DFT results

With r²SCAN, we obtain for ScGeNbO6 (P42nm) an energy separation ΔE to the next valence band of 0.28 eV. With r²SCAN, we obtain for NaGe (C2/c) an energy separation ΔE to the next valence band of 0.05 eV. Calculations on In$_{2}$GeSe$_{4}$ (C2/m) with r2SCAN+rVV10 yield an energy separation ΔE to the next valence band of 0.86 eV. With r2SCAN+rVV10, we obtain for RbAg2Br3 (Cmcm) an energy separation ΔE to the next valence band of 0.16 eV.